SrGaAlSe4 (P4/nbm); DFT (LDA); harmonic average of the effective mass of holes over crystal directions 0.698 m_e